Computed values

CuGe12Si16P3 (space group P1)
functional: r²SCAN+rVV10
density: 3.73 g/cm³
energy above competing phases: 70 meV/atom
cohesive energy: 4.37 eV/atom